Ti2Ta3Al3 [Pmmm] by r²SCAN => density of states at the Fermi level 0.72 per eV per atom